- BiIn3Te2 (P-3m1), temperature: 300: Boltzmann equation in r2SCAN+rVV10 mean width of the phonons, as a share of their frequency, in r2SCAN with dispersion forces at 300 K 3.5 %
- V₂P (#62): time-dependent LDA main peak of electron energy loss by TDDFT 22.6 eV